Compound & Space group & Theory & Remark & Energy relative to the composition-weighted average of BiSb3SeTe5 and BiSb3STe5 in their R3m forms [meV per atom] \\
\hline
Bi2Sb6SeSTe10 & Pm & PET-OMAD-S (machine-learned potential) & doubtful: it includes the strain energy of another functional's geometry & 0.943 \\